DFT results

crystal; space group; case; theory; remark; result
FeAg₃; No. 221; -; TM; not the ground state; "mean density of states in a window of roughly ±0.2 eV centred on EF 1.675 states/eV per atom; average Fermi velocity 1.956 10⁵ m/s; spin polarization near the Fermi level -80.31 %; maximum atom-resolved spin moment 3.099 μ_B"
Hf4MnRh3; P4/mmm; -; r²SCAN-L; -; mean density of states in a window of roughly ±0.2 eV centred on EF 0.618 states/eV per atom
Sc₂SeTe₂; No. 166; +0.8% (0001) biaxial strain; DFT-LDA; -; "mean density of states in a window of roughly ±0.2 eV centred on EF 0.123 states/eV per atom; energy relative to the unstrained structure 0.822 meV per atom; direction-averaged in-plane stress σip (positive for tension) 0.766 GPa"
Co₄NiAg₃; No. 166; -; AM05; -; "mean density of states in a window of roughly ±0.2 eV centred on EF 1.291 states/eV per atom; spin polarization near the Fermi level -76.63 %; maximum atom-resolved spin moment 1.780 μ_B"